First-principles data

| Crystal | Symmetry | Case | Theory | Remark | Surface formation energy [J m⁻²] |
|---|---|---|---|---|---|
| zinc-blende aluminum nitride(110) surface | - | - | r2SCAN meta-GGA | - | 2.5 |
| C4Si3Ti(10-12) surface | P3m1, #156 | - | r2SCAN meta-GGA | may be polar | 2.7 |
| Pu2C3-type lanthanum sesquicarbide(111) surface | - | - | r2SCAN meta-GGA | perhaps lowered by a distortion | 1.0 |
| Li2Ag | P6/mmm | (11-20) surface | DFT (PBEsol) | - | 0.7 |
| nickel metavanadate(110) surface | P21/c, #14 | - | r2SCAN meta-GGA | - | 0.7 |
| Co2Fe7(0001) surface | P-3m1, #164 | - | r2SCAN meta-GGA | - | 2.8 |
| vanadium dioxide(201) surface | C2/m, #12 | - | r2SCAN meta-GGA | - | 0.4 |
| AuCa2In8(100) surface | P4/mmm, #123 | - | r2SCAN meta-GGA | - | 0.6 |
| Ge4Pb3SnTe8(11-20) surface | R3m, #160 | - | r2SCAN+rVV10 | - | 0.4 |
| chlorotrifluorosilane(10-11) surface | R3m, #160 | - | r2SCAN+rVV10 | - | 0.1 |
| B3Be2C2N7(001) surface | P1, #1 | - | r2SCAN+rVV10 | - | 0.2 |
| AgAuNa4(110) surface | I422, #97 | - | r2SCAN meta-GGA | - | 0.4 |
| Hf2Nb9Tc(100) surface | Pmma, #51 | - | r2SCAN meta-GGA | - | 2.2 |
| CuOTl(001) surface | I-4m2, #119 | - | r2SCAN+U | - | 0.3 |
| germanium monoxide(101) surface | P212121, #19 | - | r2SCAN meta-GGA | - | 0.4 |
| Ba2Br6Fe4O10PbSr4(001) surface | P-4m2, #115 | - | r2SCAN+U | - | 0.1 |